According to r²SCAN, CuPdIrS4 (space group Imma) has a Bader partial charge averaged over Cu sites of 0.60 e, a Bader partial charge averaged over Pd sites of 0.59 e, a Bader partial charge averaged over Ir sites of 0.65 e and a Bader partial charge averaged over S sites of -0.46 e. According to r²SCAN, CsK₂AuO₂ (space group Pnma) has a bulk modulus B of 29 GPa. According to HSE06, Rb₂AgYCl₆ (space group P2₁/c) has a calculated lowest direct bandgap of 5.62 eV and a bandgap calculated with spin–orbit coupling (SOC) of 5.25 eV. At the r2SCAN+rVV10 level, Cs(NH3)OH (space group C2/m) shows a 5p orbital population per Cs atom (occupied states) of 5.9, an occupied Cs 5p band centre relative to the VBM of -6.96 eV, a 2p orbital population per O atom (occupied states) of 5.2, an occupied O 2p band centre relative to the VBM of -1.13 eV, a 2p orbital population per N atom (occupied states) of 4.4 and an occupied N 2p band centre relative to the VBM of -3.80 eV.